MACE-MPA-0 (machine-learned potential) run on SrMgS2O8 [R-3], +1.5% biaxial strain in the (0001) plane finished: lowest zone-centre optic mode frequency (negative when imaginary) = 28.76 cm-1
HSE06 hybrid DFT run on B1 aluminum nitride, -1% biaxial strain in the (111) plane finished: calculated Eg = 6.2 eV [experiment: unstrained AlN (adamantine, P63mc): band gap = 6.2 eV (300 K)]